Calculated properties

r2SCAN+rVV10 gives Rb3TaTe2S2 (space group Fmm2, no. 42) a volume of 38 Å³ per atom.
r2SCAN+U predicts that Yb2NiRuO6 (space group C2/m) has a volume of 11 Å³ per atom.
r2SCAN+rVV10 gives NpP2S7 (space group Fddd, no. 70) a volume of 26 Å³ per atom.
r2SCAN meta-GGA predicts that Ti2CrIn (space group P4/mmm, no. 123) has a volume of 16 Å³ per atom.
r2SCAN+rVV10 predicts that Cu5Si2Te7 (space group C2, no. 5) has a volume of 25 Å³ per atom.
r2SCAN meta-GGA predicts that MgRhGa4 (space group Pmma) has a volume of 17 Å³ per atom.
r2SCAN meta-GGA gives La2FeIn8 (space group P4/mmm, no. 123) a volume of 25 Å³ per atom.
r2SCAN+U predicts that Cu2OF2 (space group Ibam, no. 72) has a volume of 11 Å³ per atom.